Computed values

At the hybrid DFT (HSE06) level, the (001) tetragonal AgV4S8 surface in I-4m2, no. 119 (4.8 Å film) (remark: doubtful) shows a calculated band gap of 0.68 eV.
According to DFT (r2SCAN), tetragonal Cu2Ag5 in I4/mmm, no. 139 has a volume of 15.6 Å³/atom.